Computed values

With r2SCAN+rVV10, we obtain for the neutral point defect V_Nb (site 2 of 5) in Fe1 Nb14 Pt1 (P4/mmm) (cell size N_atoms = 32) a density of states within about 0.4 eV of the Fermi level of 0.888 states/eV per atom, a spin polarisation near the Fermi level of -1.36 %, a net spin moment of the cell of 3.542 μB and a largest spin moment on one atom of 2.554 μB. With r2SCAN+D3(BJ), we obtain for tantalum(IV) selenide (TaSe2) (Cm) a density of states within about 0.4 eV of the Fermi level of 0.535 states/eV per atom.